Relaxed structures from a DFT study of the step O-MoOCl3* + H2S → O-MoOCl2(SH)* + HCl (earlier: MoOCl4 binds at O-H and loses Cl as HCl) on α-cristobalite SiO2(101) with 4.9 single silanols per nm²

They can include metastable forms, forms that only their symmetry keeps from distorting, and reference structures, such as a clean host or a free molecule. Many lattices were held, and may come from another functional. Learned potentials proposed many of the starting structures, and made any amorphous part.

A slab (2 Cl, 16 H, 1 Mo, 65 O, 1 S and 32 Si atoms), relaxed in r2SCAN+rVV10 with the first 40 atoms held:
117
Lattice="12.8567 0 0 -2.0524 12.6918 0 0 0 21" pbc="T T F"
H 7.08 2.814 4.75
H 3.353 5.987 4.75
H -0.375 9.16 4.75
H 8.755 12.333 4.75
H 1.73 0.184 5.224
H 10.859 3.357 5.224
H 7.132 6.53 5.224
H 3.405 9.703 5.224
O 5.86 1.102 6.082
Si 6.589 2.542 6.105
O 2.133 4.275 6.082
Si 2.862 5.715 6.105
O 11.262 7.448 6.082
Si -0.866 8.888 6.105
O 7.535 10.621 6.082
Si 8.264 12.061 6.105
O 9.267 0.518 6.524
O 5.539 3.691 6.524
O 1.812 6.864 6.524
O 10.941 10.037 6.524
Si 2.254 0.295 6.593
O 0 2.816 6.648
Si 11.383 3.467 6.593
O 9.129 5.989 6.648
Si 7.656 6.64 6.593
O 5.402 9.162 6.648
Si 3.929 9.813 6.593
O 1.675 12.335 6.648
O 2.383 1.84 7.04
O 11.512 5.013 7.04
O 7.785 8.186 7.04
O 4.058 11.358 7.04
Si 5.232 0.017 7.095
Si 1.505 3.19 7.095
Si 10.634 6.363 7.095
Si 6.907 9.536 7.095
O 7.806 2.577 7.164
O 4.078 5.75 7.164
O 0.351 8.923 7.164
O 9.481 12.096 7.164
Si 9.103 1.718 7.599
O 10.41 2.67 7.618
Si 5.38 4.895 7.6
O 6.683 5.848 7.618
Si 1.648 8.064 7.605
O 2.954 9.018 7.618
Si 10.779 11.239 7.602
O -0.771 12.193 7.617
O 5.237 0.644 8.586
O 1.564 3.824 8.578
O 10.652 6.999 8.578
O 6.96 10.164 8.576
O 8.87 1.131 9.084
O 5.193 4.33 9.105
O 1.43 7.492 9.101
O 10.579 10.679 9.102
O 0.138 2.113 9.952
Si 0.901 3.536 10.015
O 9.283 5.307 10.035
Si 10.037 6.742 10.048
O 5.515 8.489 9.995
Si 6.325 9.894 10.029
Si 4.666 0.357 10.066
O 1.86 11.619 10.068
O -0.129 4.719 10.371
O 9.014 7.93 10.421
O 5.306 11.099 10.366
O 3.617 1.529 10.469
Si 9.434 1.309 10.59
Si 5.733 4.53 10.619
Si 1.961 7.63 10.626
Si -1.752 10.848 10.624
O 10.908 0.657 10.693
O 7.19 3.877 10.819
O 3.445 7.012 10.752
O -0.28 10.202 10.779
O 9.578 2.867 10.983
O 5.866 0.41 11.14
Si 12.42 1.077 11.061
O 2.072 3.538 11.143
Si 8.736 4.241 11.131
O 5.827 6.077 11.056
O 11.237 6.759 11.132
Si 4.964 7.444 11.11
O 2.07 9.179 11.087
Si 1.25 10.569 11.137
O -1.621 12.406 11.058
O 7.482 9.898 11.151
Si 3.422 2.746 11.5
Si -0.341 5.85 11.516
Si 5.118 12.215 11.519
O 8.438 0.528 11.595
O 4.697 3.722 11.581
O 0.961 6.809 11.597
Si 8.816 9.073 11.563
O 10.087 10.072 11.599
O 12.534 1.858 12.488
O 8.844 4.842 12.629
O 5.157 8.062 12.597
O 1.425 11.295 12.587
H 4.944 8.99 12.763
O -0.686 5.125 12.928
O 4.91 11.383 12.898
O 3.224 2.161 13.034
H -0.44 4.195 13.007
H 9.723 5.04 12.978
O 8.681 8.453 13.046
H 0.026 1.356 13.238
H 7.882 7.957 13.249
H 5.802 2.437 13.34
H 1.035 10.865 13.355
H 4.552 11.89 13.639
S 5.803 1.525 14.332
Cl 1.449 0.114 14.516
Mo 3.438 1.333 14.663
O 3.088 2.524 15.763
Cl 2.196 12.31 15.979

A slab (2 Cl, 16 H, 1 Mo, 65 O, 1 S and 32 Si atoms), relaxed in rev-vdW-DF2 with the first 40 atoms held:
117
Lattice="12.8567 0 0 -2.0524 12.6918 0 0 0 21" pbc="T T F"
H 7.08 2.814 4.75
H 3.353 5.987 4.75
H -0.375 9.16 4.75
H 8.755 12.333 4.75
H 1.73 0.184 5.224
H 10.859 3.357 5.224
H 7.132 6.53 5.224
H 3.405 9.703 5.224
O 5.86 1.102 6.082
Si 6.589 2.542 6.105
O 2.133 4.275 6.082
Si 2.862 5.715 6.105
O 11.262 7.448 6.082
Si -0.866 8.888 6.105
O 7.535 10.621 6.082
Si 8.264 12.061 6.105
O 9.267 0.518 6.524
O 5.539 3.691 6.524
O 1.812 6.864 6.524
O 10.941 10.037 6.524
Si 2.254 0.295 6.593
O 0 2.816 6.648
Si 11.383 3.467 6.593
O 9.129 5.989 6.648
Si 7.656 6.64 6.593
O 5.402 9.162 6.648
Si 3.929 9.813 6.593
O 1.675 12.335 6.648
O 2.383 1.84 7.04
O 11.512 5.013 7.04
O 7.785 8.186 7.04
O 4.058 11.358 7.04
Si 5.232 0.017 7.095
Si 1.505 3.19 7.095
Si 10.634 6.363 7.095
Si 6.907 9.536 7.095
O 7.806 2.577 7.164
O 4.078 5.75 7.164
O 0.351 8.923 7.164
O 9.481 12.096 7.164
Si 9.104 1.713 7.62
O 10.419 2.671 7.648
Si 5.381 4.89 7.621
O 6.692 5.848 7.649
Si 1.649 8.059 7.626
O 2.962 9.019 7.649
Si 10.78 11.234 7.623
O -0.762 12.193 7.649
O 5.24 0.652 8.599
O 1.571 3.829 8.591
O 10.651 7.009 8.59
O 6.963 10.175 8.587
O 8.858 1.112 9.11
O 5.181 4.312 9.133
O 1.419 7.472 9.128
O 10.561 10.66 9.129
O 0.139 2.097 9.973
Si 0.895 3.537 10.035
O 5.517 8.474 10.01
Si 6.316 9.898 10.046
Si 4.658 0.36 10.086
O 9.285 5.294 10.059
Si 10.028 6.747 10.07
O 1.863 11.603 10.087
O -0.158 4.72 10.38
O 8.982 7.933 10.441
O 5.269 11.099 10.378
O 3.582 1.528 10.485
Si 9.447 1.283 10.622
O 10.92 0.598 10.714
Si 5.747 4.505 10.653
Si 1.973 7.602 10.66
Si -1.743 10.821 10.655
O 7.205 3.82 10.84
O 3.461 6.955 10.776
O -0.27 10.14 10.788
O 9.628 2.849 11.019
Si 12.433 1.052 11.097
O 5.876 6.062 11.096
Si 4.98 7.423 11.144
O 2.116 9.159 11.127
O -1.575 12.387 11.097
O 5.852 0.435 11.186
O 2.059 3.56 11.191
Si 8.752 4.217 11.17
O 11.231 6.788 11.17
O 7.469 9.93 11.19
Si 1.26 10.544 11.17
Si 3.409 2.741 11.544
O 8.443 0.515 11.648
O 4.704 3.709 11.639
Si -0.358 5.845 11.553
Si 8.796 9.072 11.608
Si 5.102 12.209 11.558
O 0.969 6.79 11.654
O 10.093 10.058 11.658
O 12.53 1.844 12.535
O 5.17 8.049 12.643
O 1.406 11.277 12.632
O 8.842 4.816 12.683
H 4.93 8.982 12.809
O 4.883 11.362 12.941
H -0.472 4.164 13.044
H 9.73 5.012 13.04
O -0.732 5.102 12.966
O 3.209 2.14 13.085
O 8.643 8.442 13.099
H 0.031 1.336 13.292
H 7.807 7.987 13.301
H 5.809 2.413 13.431
H 0.989 10.842 13.396
H 4.523 11.88 13.689
S 5.777 1.498 14.438
Cl 1.417 0.113 14.611
Mo 3.4 1.356 14.75
O 3.042 2.597 15.813
Cl 2.139 12.373 16.138

A slab (2 Cl, 16 H, 1 Mo, 65 O, 1 S and 32 Si atoms), relaxed in PBEsol with the first 40 atoms held:
117
Lattice="12.8567 0 0 -2.0524 12.6918 0 0 0 21" pbc="T T F"
H 7.08 2.814 4.75
H 3.353 5.987 4.75
H -0.375 9.16 4.75
H 8.755 12.333 4.75
H 1.73 0.184 5.224
H 10.859 3.357 5.224
H 7.132 6.53 5.224
H 3.405 9.703 5.224
O 5.86 1.102 6.082
Si 6.589 2.542 6.105
O 2.133 4.275 6.082
Si 2.862 5.715 6.105
O 11.262 7.448 6.082
Si -0.866 8.888 6.105
O 7.535 10.621 6.082
Si 8.264 12.061 6.105
O 9.267 0.518 6.524
O 5.539 3.691 6.524
O 1.812 6.864 6.524
O 10.941 10.037 6.524
Si 2.254 0.295 6.593
O 0 2.816 6.648
Si 11.383 3.467 6.593
O 9.129 5.989 6.648
Si 7.656 6.64 6.593
O 5.402 9.162 6.648
Si 3.929 9.813 6.593
O 1.675 12.335 6.648
O 2.383 1.84 7.04
O 11.512 5.013 7.04
O 7.785 8.186 7.04
O 4.058 11.358 7.04
Si 5.232 0.017 7.095
Si 1.505 3.19 7.095
Si 10.634 6.363 7.095
Si 6.907 9.536 7.095
O 7.806 2.577 7.164
O 4.078 5.75 7.164
O 0.351 8.923 7.164
O 9.481 12.096 7.164
Si 9.105 1.716 7.613
O 10.417 2.671 7.637
Si 5.384 4.894 7.617
O 6.69 5.851 7.637
Si 1.65 8.062 7.623
O 2.96 9.019 7.637
Si 10.781 11.238 7.616
O -0.763 12.192 7.637
O 5.23 0.629 8.604
O 1.579 3.816 8.592
O 10.649 7 8.589
O 6.953 10.163 8.589
O 8.87 1.124 9.104
O 5.21 4.336 9.139
O 1.431 7.497 9.133
O 10.561 10.688 9.127
O 0.154 2.088 9.973
Si 0.913 3.521 10.036
O 5.503 8.484 10.023
Si 4.674 0.353 10.1
O 9.278 5.302 10.059
Si 10.036 6.741 10.069
Si 6.319 9.893 10.052
O 1.881 11.603 10.147
O -0.136 4.703 10.376
O 5.291 11.1 10.399
O 3.608 1.524 10.497
O 9.008 7.933 10.45
Si 9.447 1.304 10.616
O 10.92 0.636 10.725
Si 5.745 4.535 10.667
Si 1.954 7.62 10.673
Si 11.099 10.845 10.655
O 3.444 6.998 10.809
O -0.287 10.174 10.786
O 7.203 3.876 10.897
O 9.606 2.865 11.013
Si 12.431 1.074 11.11
O 5.84 6.085 11.121
O -1.601 12.399 11.123
O 5.883 0.451 11.175
O 2.072 3.54 11.189
Si 8.761 4.243 11.188
O 11.242 6.766 11.159
Si 4.963 7.452 11.167
O 2.064 9.164 11.17
O 7.477 9.913 11.184
Si 1.231 10.557 11.207
Si 3.428 2.739 11.546
Si -0.353 5.823 11.542
O 8.458 0.525 11.641
O 4.707 3.718 11.634
O 0.961 6.777 11.649
Si 8.807 9.071 11.607
Si 5.122 12.222 11.561
O 10.088 10.069 11.651
O 12.533 1.874 12.538
O 8.924 4.836 12.691
O 5.172 8.083 12.657
O 1.341 11.274 12.675
H 4.938 9.02 12.814
O -0.738 5.069 12.943
H -0.501 4.119 12.986
H 9.838 5.007 12.998
O 4.884 11.418 12.96
O 3.234 2.15 13.09
O 8.655 8.461 13.101
H 0.085 1.381 13.284
H 7.811 8.019 13.303
H 5.804 2.229 13.396
H 0.833 10.879 13.403
H 4.464 11.965 13.661
S 5.722 1.406 14.481
Cl 1.37 0.241 14.633
Mo 3.358 1.437 14.782
O 3.042 2.741 15.766
Cl 1.992 12.558 16.308
